| formula | space group | case | method | remark | result |
|---|---|---|---|---|---|
| low quartz (SiO2) | - | substitutional Hg impurity at the Si site (Hg_Si), most stable geometry for each charge state | HSEsol | not checked against measurements | transition level above valence band (-1/-2) 3.83 eV; pressure coefficient of the transition level's height above the valence band (-1/-2) -1 meV/GPa; pressure coefficient of the transition level's depth below the conduction band (-1/-2) 105 meV/GPa |
| Me-amd adsorbed on Rh(111) | - | Me-amd: N,N'-dimethylacetamidinate | rev-vdW-DF2 | - | shortest bond from adsorbate N to surface Rh 2.03 Å; longest C-N bond length within the adsorbate 1.46 Å; C-C bond length within the adsorbate 1.51 Å |
| amorphous 1:4:1 indium-gallium-zinc oxide | - | O atom (bonded to 1 In and 2 Ga; 2.94 Å from the defect) at an O vacancy holding one H (charge +1; as H on metal; the missing O was bonded to 3 Ga; nearest metals Ga at 1.8 Å, Ga at 2.0 Å, Ga at 2.1 Å, Ga at 2.8 Å and Ga at 3.4 Å) | HSE06 on r²SCAN geometries | such values missed their lab check; a learned potential made the glass | quadrupole coupling C_Q of ¹⁷O 6.03 MHz |
| SiCl4 adsorbed on the amorphous InGaZnO4 surface carrying 6.9 OH per square nanometre | - | coverage 0.86 × 10¹⁴ cm⁻², molecular state | RPA@PBEsol//r²SCAN+rVV10 | not checked against measurements; one small patch, and a learned potential made the glass; the surface is metastable, as it has a lower form; at best metastable, as a reacted form is lower in r2SCAN+rVV10 | adsorption energy (negative if bound) -0.76 eV |
| amorphous HfO2 with 6.7 OH/nm² | - | bis(ethylcyclopentadienyl)ruthenium adsorbed on a full inhibitor layer of trimethoxy(propyl)silane (bound by Si(nPr)(OMe)3 + H* → SiC5H13O2* + CH4O; 2.5 per nm²), 1.19 nm² supercell, gas pressure 10 Pa | transition-state theory on HSE06-D3(BJ)//r²SCAN+rVV10 | not checked against measurements; one patch of a glass that a learned potential made; with estimated vibrations | log10 of the equilibrium fractional coverage by the intact molecule, ignoring reactions (250 °C) -8.1 |
| gas-phase oxidative addition Ru(PhEt) + H2 → RuH2(PhEt) | - | PhEt: ethylbenzene | r²SCAN-D4//ωB97X-D3(BJ) (ωB97X-V for some structures) | the same calculation in ωB97M-V missed its lab check on activation energies; DFT didn't confirm the whole path | transition-state enthalpy at 298 K (relative to the separated reactants, triplet path, step 2 of 2) -88.3 kJ/mol |
| SiCl4 on 4H-SiC(0001) terminated by one OH group per surface Si atom | - | coverage 1.02 × 10¹⁴ cm⁻², molecular state | r²SCAN+rVV10 | an idealized termination | net Bader charge on the adsorbate 0.02 e; vacuum level shift on adsorption -0.04 eV |
| the reaction SiH2Cl2* → SiHCl2* + H* on Mo(111) | - | - | harmonic transition-state theory on r²SCAN+rVV10//rev-vdW-DF2 | the same calculation in rev-vdW-DF2 missed its lab check on barriers; it probably has a faster way to split | log10 of the forward rate constant in s⁻¹ (200 °C) 12.5; log10 of the forward rate constant in s⁻¹ (300 °C) 12.7; log10 of the forward rate constant in s⁻¹ (400 °C) 12.7; log10 of the backward rate constant in s⁻¹ (300 °C, per site at unit coverages) 3.9; log10 of the reaction probability per collision from the gas (300 °C) 0.0 |
| oxygen vacancy (V_O) close to the interface between amorphous SiO2 and amorphous InGaZnO4 (model 2) | - | mixed In/Si coordination (2 In, 1 Si), 0.5 Å inside a-InGaZnO4 from interface 2, EF at the top of the a-InGaZnO4 valence band, μ set by molecular O2 | HSE06 | one site in one model; the defect moves or rebonds away from this site; not converged with the cell's size; a lower structure may be missing; not checked against measurements | formation energy (charge +2) -1.49 eV |
| wurtzite CoO(0001) with 5.7 bridging OH per nm² (a model of native cobalt oxide) | - | butylphosphonic acid adsorbed, 1.40 nm² supercell | r²SCAN+rVV10 | not checked against measurements | molecular adsorption energy (negative if bound) -2.22 eV |
| polar orthorhombic (Pca21) Hf0.5Zr0.5O2 with Yb on 6.25% of the cation sites and compensating vacancies on 1.56% of the O sites | - | stress-free, one quasi-random Hf15Zr15Yb2O63 cell, single domain, axis 1 the long one and 3 along the polarization as counted from fluorite | PBEsol | not checked against measurements | piezoelectric constant d33 -2.1 pm/V; piezoelectric constant d31 -1.6 pm/V; piezoelectric constant d32 -2.5 pm/V; piezoelectric constant d15 -2.3 pm/V; piezoelectric constant d24 8.6 pm/V; piezoelectric constant d33,f of a clamped film (along c) -3.48 pm/V |
| amorphous 3:1:2 indium-gallium-zinc oxide | - | In atom (bonded to 6 O; to 5 O without the defect; 3.77 Å from the defect) at interstitial H (charge +1; as a hydroxyl; nearest metals In at 2.6 Å, In at 2.7 Å, Ga at 2.9 Å, In at 3.0 Å and Ga at 3.1 Å) | r²SCAN | not checked against measurements; a learned potential made the glass; without the cell's charged background, about 0.2 eV higher per unit of positive charge; with the core hole its sign may differ | initial-state In 1s binding-energy shift (relative to its element's mean in the defect-free film) 0.26 eV; initial-state In 1s binding-energy shift (relative to the same atom without the defect) -0.05 eV |
| the reaction SiH(CH3)3* → Si(CH3)3* + H* on Ru(0001) precovered with 11.8 Si per nm² | - | 1.02 nm² cell | r²SCAN+rVV10//rev-vdW-DF2 | the same calculation in rev-vdW-DF2 missed its lab check on clean surfaces' barriers; the surface itself rearranges; counts from the reactant's rearranged layer | energy of the transition state relative to the gas-phase reactant -0.27 eV |
| Cu | Fm-3m | Y on Cu's site | r²SCAN + defect scattering theory | - | residual resistivity in the dilute limit 8.43 μΩ cm per at.% |
| gas-phase dissociation HfEt(NMe2) → HfEt + NMe2 | - | - | PBE0-D3(BJ)//ωB97X-D3(BJ) | not checked against measurements; the spin-orbit correction may lower a closed shell slightly too much | bond dissociation energy at 0 K 3.90 eV |
| Ag_i in amorphous Ru70Ta30 | - | geometry-optimized from the largest cavities, site average | r²SCAN | a learned potential made the glass | Bader charge of Ag (at rest) -0.47 e; Bader volume of Ag (at rest) 16.0 Å³; magnetic moment of Ag (at rest) 0.0 μB; distance from Ag to its nearest atom (at rest) 2.59 Å |
| the gas-phase ligand exchange NbCl5 + SiH2I2 → NbCl4I + SiH2ClI | - | - | ωB97X-D3(BJ) | - | reaction entropy at 298 K and 1 bar 14.5 J/(mol K); zero-point contribution to the reaction enthalpy 0.4 kJ/mol |
| B(CH3)3 + Si2H6 → CH3B(CH3)SiH3 + SiH3CH3 (silylation, gas phase) | - | - | transition-state theory with Eckart tunneling on PBE0-D3(BJ)//ωB97X-D3(BJ) | not checked against measurements | log10 of the rate constant in cm³ molecule⁻¹ s⁻¹ (100 °C, high-pressure limit) -37.1; log10 of the rate constant in cm³ molecule⁻¹ s⁻¹ (200 °C, high-pressure limit) -32.4; log10 of the rate constant in cm³ molecule⁻¹ s⁻¹ (300 °C, high-pressure limit) -29.3; log10 of the rate constant in cm³ molecule⁻¹ s⁻¹ (400 °C, high-pressure limit) -27.1 |
| S at a subsurface interstitial site of Ir(111) | - | 1.7 sulfur atoms per nm², in the most stable of the sites lying 2.15 to 4.3 Å under the surface | rev-vdW-DF2 | a host atom moved far off its site | largest displacement of a host atom 1.40 Å; strain energy of the host lattice 4.32 eV |
| CH3NC(CH3)NCH2 adsorbed on Sc/Si-terminated ScSi(010) (axes c < a < b) | - | - | optB88-vdW//rev-vdW-DF2 | the same calculation in rev-vdW-DF2 missed its lab check on binding energies; the program warned about an electronic state | harmonic free energy of adsorption at 10 Pa (200 °C) -2.01 eV; harmonic free energy of adsorption at 10 Pa (300 °C) -1.72 eV; harmonic free energy of adsorption at 10 Pa (400 °C) -1.43 eV |
| CuAl2 intermetallic | I4/mcm, No. 140 | interstitial C paired with Ti substituting for Al, θ-phase supercell with 96 lattice sites | RPBE on rescaled r²SCAN geometries | not checked against measurements; the interaction reaches far, so further shells and periodic images may matter; may not be converged with the k-mesh; only an order of magnitude, with no vibrational entropy | log10 of the equilibrium pairing constant (the pairs' concentration over the product of the lone atoms', all per host atom, in dilute solution at 100 °C) 3.0; log10 of the equilibrium pairing constant (the pairs' concentration over the product of the lone atoms', all per host atom, in dilute solution at 400 °C) 2.3 |
| initially bare β-Si3N4(10-10), after replacing 4.5 N per nm² by 3 F each | - | reaction N(surface) + 3/2 F2(g) → 3 F(surface) + 1/2 N2(g), 1.32 nm² cell | rev-vdW-DF2//r²SCAN+rVV10 | not checked against measurements; a rebuilt layer, which a real surface needn't reach | mean reaction energy (from zero up to this coverage) -12.70 eV |
| H-terminated Si(001)-(2×1) except at the reaction site | - | reaction SiH3Cl(g) → SiH3* + Cl* (dissociative adsorption) at neighbouring atoms of two dimers in one row (bare Si and bare Si), 2.36 nm² surface cell | r²SCAN+rVV10 | not checked against measurements | adsorption energy before reaction (negative if bound) -0.31 eV; reaction energy (from the separated reactants to the product) -2.54 eV |
| anatase TiO2 with 1 La for Ti and 1 Ta for Ti in 8 formula units | - | lowest arrangement found, stress-free | r²SCAN+rVV10 | this method missed its lab check; the rutile cell is partly reconstructed; these methods wrongly put other TiO2 phases below rutile | energy relative to the rutile phase -65.2 meV per formula unit |